r²SCAN+U predicts that NiFeHTeO6 [P2_1, #4] has a calculated density of 5.70 g/cm³ and a formation energy ΔEcp relative to the most competing phases of 14 meV/atom. DFT-r2SCAN predicts that Sr3YFeN4 [P2_1/m, #11] has a heat of formation of -1.00 eV/atom.